Computed values

Within PBEsol, a sheet of HfSSe (+1.6% biaxial strain in its plane) (remark: doubtful) is found to have a calculated VBM–CBM gap of 0.9 eV. Within HSEsol, alpha-germanium(II) selenide (#62) is found to have a calculated VBM–CBM gap of 1.1 eV. In experiments on it, the band gap is 1.16 eV (orthorhombic).